* triclinic Sr4SnO5 in P1, #1: r²SCAN net magnetic moment 0.0 μB/atom
* monoclinic Sn3O2 in P2/m, #10: r2SCAN+rVV10 formation energy -1.1 eV/atom
* orthorhombic MnRhB in Amm2, #38: r²SCAN density 8.28 g/cm³, energy above competing phases 86 meV/atom, cohesive energy 5.34 eV/atom, states at Fermi level 0.37 per eV per atom
* tetragonal Cs5Au6 (110) in P4/mmm, #123: r²SCAN surface energy 0.1 J/m2
* CoFeO(PO4) in Pnma: r2SCAN+U calculated least direct gap 2.35 eV
* monoclinic Y8MnFe4Sc2GaO24 in P21/c, #14: r²SCAN density 5.55 g/cm³, energy above competing phases 18 meV/atom, cohesive energy 6.46 eV/atom
* orthorhombic dichromium phosphide (210) in Pnma, #62: GGA-PBEsol surface energy 2.0 J/m2
* monoclinic Ag2SiO3(O2) in C2/m, #12: r²SCAN density 3.98 g/cm³, energy above competing phases 87 meV/atom, cohesive energy 4.20 eV/atom
* triclinic Au2O3Se3S in P1, #1: r2SCAN+rVV10 density 6.48 g/cm³, energy above competing phases 28 meV/atom, cohesive energy 3.57 eV/atom
* monoclinic CoIr2S5 in P21/m, #11: r2SCAN+rVV10 largest atomic moment 1.69 μB, magnetisation 0.00 T, size of the spin polarisation at Fermi level 0.00 %, lead of parallel spins over the best other order -150 meV per magnetic atom
* tetragonal NiTh4N4 (112) in P4/nmm, #129, NM calculation: r²SCAN surface energy 1.5 J/m2
* triclinic V2MoO8 in P-1, #2, NM calculation: r2SCAN+rVV10 bulk modulus 41 GPa